DFT results

At the DFT-PBEsol level, CdBi₂O₆ in C2/m, #12 (remark: doubtful: the average over energy may be far from the value at the Fermi level itself, and can even change the other way) shows a density of states N(E) averaged over approximately EF ± 0.2 eV of 0.367 states/eV per atom.

According to DFT-r2SCAN, Zr₆GeSi in P6̄m2, #187 has a density of states N(E) averaged over approximately EF ± 0.2 eV of 0.673 states/eV per atom.

At the DFT-PBEsol level, Sn₄CSi₃ in Amm2, #38 shows a density of states N(E) averaged over approximately EF ± 0.2 eV of 0.113 states/eV per atom.

According to DFT-HSE06, WPtNi₂Al₄ in R3m, #160 (under uniaxial strain of +0.75% in the [112̄0] direction) has a density of states N(E) averaged over approximately EF ± 0.2 eV of 0.396 states/eV per atom, an elastic strain energy of 0.214 meV per atom and a tension-positive uniaxial stress of 0.687 GPa.

At the TM level, Ti₂Fe₂In in P4/mbm, #127 shows a density of states N(E) averaged over approximately EF ± 0.2 eV of 0.733 states/eV per atom, a spin polarization P close to the Fermi level of -7.67 % and a highest spin moment of any atom of 1.690 Bohr magnetons.

According to DFT (LDA), Pd2GeSi in P21 (on the lattice of Ni2GeSi) has a density of states N(E) averaged over approximately EF ± 0.2 eV of 0.265 states/eV per atom.

According to DFT-PBEsol, SrZnIn₃ in I4mm, #107 has a density of states N(E) averaged over approximately EF ± 0.2 eV of 0.261 states/eV per atom.

According to rev-vdW-DF2, Sc₂Te in P3̄m1, #164 (constrained to the Sc₂Se lattice) has a density of states N(E) averaged over approximately EF ± 0.2 eV of 1.022 states/eV per atom.

At the DFT-r2SCAN level, Ta₂Mn₃Al in Cmmm, #65 (remark: doubtful: the run may have ended in a false, metastable or unconverged electronic or spin state) shows a density of states N(E) averaged over approximately EF ± 0.2 eV of 0.657 states/eV per atom, a spin polarization P close to the Fermi level of 22.85 % and a highest spin moment of any atom of 2.440 Bohr magnetons.

At the DFT-r2SCAN level, Mo₄HfSiN₂ in P6̄m2, #187 shows a density of states N(E) averaged over approximately EF ± 0.2 eV of 0.746 states/eV per atom, an isotropic shear modulus μ (Hill approximation) of 25.11 GPa, a polycrystalline Young's modulus (Hill) of 72.37 GPa, a single-crystal elastic constant C11 of 214.9 GPa, a single-crystal elastic constant C12 of 178.6 GPa and a single-crystal elastic constant C13 of 191.0 GPa.

According to OFR2, tungsten(IV) oxydichloride in C2/m, #12 (pressurized to 6 GPa) has a density of states N(E) averaged over approximately EF ± 0.2 eV of 0.232 states/eV per atom.

At the DFT-PBEsol level, Ti₂RuNi₂Pt₅ in P4/mmm, #123 shows a density of states N(E) averaged over approximately EF ± 0.2 eV of 1.212 states/eV per atom, a spin polarization P close to the Fermi level of -12.81 %, an isotropic shear modulus μ (Hill approximation) of 112.3 GPa, a polycrystalline Young's modulus (Hill) of 293.0 GPa, a single-crystal elastic constant C11 of 405.3 GPa and a single-crystal elastic constant C12 of 149.2 GPa.

According to r²SCAN+D3(BJ), HfPt₂Se₃Te₃ in P3m1, #156 has a density of states N(E) averaged over approximately EF ± 0.2 eV of 0.222 states/eV per atom, an isotropic shear modulus μ (Hill approximation) of 27.55 GPa, a polycrystalline Young's modulus (Hill) of 67.36 GPa, a single-crystal elastic constant C11 of 133.3 GPa, a single-crystal elastic constant C12 of 36.01 GPa and a single-crystal elastic constant C13 of 21.64 GPa.

As measured, CrS (C2/c) has an ordered moment of 3.4 μB (for Cr, 77 K). At the DFT-HSE06 level, chromous sulfide in P6₃/mmc, #194 (remark: not the ground state) shows a density of states N(E) averaged over approximately EF ± 0.2 eV of 0.272 states/eV per atom, a spin polarization P close to the Fermi level of 99.99 % and a highest spin moment of any atom of 3.807 Bohr magnetons.

At the DFT-r2SCAN level, FeMnPt₃Ni in P4mm, #99 (remark: not the ground state) shows a density of states N(E) averaged over approximately EF ± 0.2 eV of 0.835 states/eV per atom, a spin polarization P close to the Fermi level of -57.44 % and a highest spin moment of any atom of 3.896 Bohr magnetons.

At the optB88-vdW level, FeV2S6 in C2/m (+2% uniaxial strain along [010], other dimensions held) shows a density of states N(E) averaged over approximately EF ± 0.2 eV of 0.418 states/eV per atom.

At the r²SCAN+D4 level, In₄AlN₄Sb in R3m, #160 (under biaxial strain of +2% in the (0001) plane) shows a density of states N(E) averaged over approximately EF ± 0.2 eV of 0.139 states/eV per atom.

At the DFT-PBEsol level, FeB-type zirconium monogermanide (-2.25% (001) biaxial strain, out-of-plane dimension fixed) shows a density of states N(E) averaged over approximately EF ± 0.2 eV of 0.219 states/eV per atom, an elastic strain energy of 21.01 meV per atom and an average in-plane stress (tensile positive) of -8.293 GPa.

At the LDA (VWN) level, BaMgIn₃ in I4̄m2, #119 shows a density of states N(E) averaged over approximately EF ± 0.2 eV of 0.341 states/eV per atom.

According to DFT-r2SCAN, Cu5AgP in P4/mmm has a density of states N(E) averaged over approximately EF ± 0.2 eV of 0.303 states/eV per atom.

According to DFT (LDA), Au7Zn2 in P-31m (on the lattice of Au7Ni2) has a density of states N(E) averaged over approximately EF ± 0.2 eV of 0.293 states/eV per atom.

At the DFT-HSE06 level, NbVRh₆ in P6̄m2, #187 shows a density of states N(E) averaged over approximately EF ± 0.2 eV of 0.474 states/eV per atom.

According to r²SCAN+rVV10, Zr₆WSb₂ in P6̄2m, #189 has a density of states N(E) averaged over approximately EF ± 0.2 eV of 0.721 states/eV per atom.

According to DFT-HSE06, Zr₃TaGa₂ in P3̄m1, #164 (constrained to the Zr₃TaSn₂ lattice) has a density of states N(E) averaged over approximately EF ± 0.2 eV of 0.590 states/eV per atom.

At the GAM level, CsRbIrCl₄Br₂ in I4̄m2, #119 (under biaxial strain of +2.4% in the (001) plane) (remark: doubtful: the average over energy may be far from the value at the Fermi level itself, and can even change the other way) shows a density of states N(E) averaged over approximately EF ± 0.2 eV of 0.747 states/eV per atom.

According to DFT (LDA), CaPtGe₂ in R3̄m, #166 (constrained to the BaPtGe₂ lattice) has a density of states N(E) averaged over approximately EF ± 0.2 eV of 0.323 states/eV per atom and a Fermi velocity averaged over the Fermi surface of 7.084 10⁵ m/s.

According to DFT-r2SCAN, Cr₂Ir in Cmcm, #63 (remark: doubtful: the average over energy may be far from the value at the Fermi level itself, and can even change the other way) has a density of states N(E) averaged over approximately EF ± 0.2 eV of 1.060 states/eV per atom.

At the DFT-r2SCAN level, Mn₆GaGe in P4/mmm, #123 (under biaxial strain of -1% in the (100) plane) shows a density of states N(E) averaged over approximately EF ± 0.2 eV of 0.623 states/eV per atom, a spin polarization P close to the Fermi level of -19.73 %, a highest spin moment of any atom of 3.806 Bohr magnetons, an elastic strain energy of 1.316 meV per atom and an average in-plane stress (tensile positive) of -1.586 GPa.

According to DFT-PBEsol, SnCd₂S₂Se in I4mm, #107 (+1.5% (110) biaxial strain, out-of-plane dimension fixed) has a density of states N(E) averaged over approximately EF ± 0.2 eV of 0.169 states/eV per atom, an elastic strain energy of 4.293 meV per atom and an average in-plane stress (tensile positive) of 2.219 GPa.

According to DFT-HSE06, RuZn₇ in Fm3̄m, #225 has a density of states N(E) averaged over approximately EF ± 0.2 eV of 0.333 states/eV per atom.

At the DFT (LDA) level, NdMg₂La in Fm3̄m, #225 (remark: not the ground state) shows a density of states N(E) averaged over approximately EF ± 0.2 eV of 4.138 states/eV per atom, a Fermi velocity averaged over the Fermi surface of 0.770 10⁵ m/s, a spin polarization P close to the Fermi level of 73.49 % and a highest spin moment of any atom of 3.382 Bohr magnetons.

At the SOGGA11 level, ScFeC₂ in Amm2, #38 (constrained to the ErFeC₂ lattice) shows a density of states N(E) averaged over approximately EF ± 0.2 eV of 0.643 states/eV per atom, a Fermi velocity averaged over the Fermi surface of 1.940 10⁵ m/s, a spin polarization P close to the Fermi level of -11.80 % and a highest spin moment of any atom of 0.791 Bohr magnetons.